Simulation summary

Sc6Sb5Te (C2/m, monoclinic) / r2SCAN+rVV10 / volume: 25 Å³/atom
Ag8BiZn16Ga7S32 (I-42m, tetragonal) / r2SCANh / formation energy from the elements: -0.8 eV per atom